Ag3GeF7 (space group R3m) by LDA → theoretical minimum direct energy gap 0.603 eV